Calculated properties

compound & case & method & remark & result \\
\hline
gas-phase dissociative ionization e⁻ + GaMe3(CO) → GaMe2(CO) + CH3⁺ + 2 e⁻ & - & ωB97M-V//ωB97X-D3(BJ) & not checked against measurements & thermochemical threshold energy at 0 K 12.80 eV \\
NH$_2$/H-terminated AlN(10$\bar{1}$0), with one NH$_2$ per surface Al and one H per surface N & reaction N-H* + WF6 → N-WF5* + HF (first ligand exchange), 0.93 nm² cell & r²SCAN+rVV10 & other bonds change too & zero-point correction to the activation barrier (from the adsorbed state) -0.14 eV; zero-point correction to the transition-state energy (relative to the separated reactants) -0.07 eV; zero-point correction to the adsorption energy before reaction 0.08 eV; zero-point correction to the reaction energy (from the separated reactants to the separated products) -0.06 eV \\